## ordered Hf$_{0.5}$Zr$_{0.5}$SSe, nanosheet, biaxial strain ε$_{∥}$ = -0.75%
SevenNet-l3i5 (machine-learned potential) results
strain energy per atom: 1.151 meV/atom
average in-plane stress σ$_{2D}$ (+ tensile, − compressive): -0.622 N/m

## MgSnO2 (space group P4mm)
HSE06@PBE results
computed E$_{g}$^dir: 2.473 eV